Calculated properties

LaIrNi2 in R3m, (11-20) surface, 4.2 Å film | HISS+SOC | electronic density of states near the Fermi level (within about 0.2 eV) 0.337 states/eV per atom
radium tungsten fluoride (RaWF6) in R-3m, (11-20) surface, 11.4 Å thin film | GGA-PBEsol | electronic density of states near the Fermi level (within about 0.2 eV) 2.036 states/eV per atom